{"compound": "AlN (P63mc) with Sn on 2.78% of the Al sites (1.3×10²¹ cm⁻³)", "system": "periodic array of neutral dopants, at the undoped r2SCAN lattice, no spin-orbit coupling", "method": "LAK on r²SCAN geometries", "remark": "not checked against measurements", "mean energy of the minority-spin Sn p level in the conduction band (above the valence band edge) [eV]": 6.25, "bottom of the minority-spin Sn p level in the conduction band (above the valence band edge) [eV]": 6.06, "top of the minority-spin Sn p level in the conduction band (above the valence band edge) [eV]": 6.43, "filling of the minority-spin Sn p level in the conduction band [%]": 0.0, "share on Sn of the minority-spin Sn p level in the conduction band [%]": 28}